AlIn$_{5}$P$_{2}$As$_{3}$Sb (Pm) was studied in DFT (PBEsol), where its arithmetic mean of the Voigt and Reuss shear moduli equals 28.53 GPa, its E$_{VRH}$ equals 73.59 GPa, its highest zone-center phonon frequency of the computed cell equals 355.4 cm^-1, its energy relative to the composition-weighted average of In$_{6}$P$_{2}$As$_{3}$Sb and Al$_{6}$P$_{2}$As$_{3}$Sb in their Pmm2 forms equals 5.476 meV/atom, its Poisson's ratio (Voigt–Reuss–Hill average) equals 0.290 and its empirical Vickers hardness estimate equals 4.308 GPa.

Within DFT (PBEsol), Ni$_{4}$Co$_{8}$PdPt$_{3}$ (P3m1) is found to have an E$_{f}$ of 0.04 eV per atom.

The (10-10) surface of SrCa2O3 (P-3m1) (12.0 Å film) was studied in hybrid DFT (HSE06), where its E$_{surf}$ equals 1.93 J/m2.

Within hybrid DFT (HSE06), Bi substituting for Sn in chalcopyrite ZnSnAs2 (I-42d) (1 in 8) (remark: doubtful: it includes the strain energy of another functional's geometry) is found to have a ΔE$_{sub}$ of 1.33 eV.